Calculated properties

AuCo2Y6 in No. 71 / r²SCAN / density of states at the Fermi level: 0.72 per eV per atom
Y2MgZn7 in P-4m2 / r²SCAN / density of states at the Fermi level: 0.53 per eV per atom
ScPt3Zn2 in P-3m1 / r²SCAN / density of states at the Fermi level: 0.46 per eV per atom
Al3Ca5 in No. 140 / r²SCAN / density of states at the Fermi level: 0.59 per eV per atom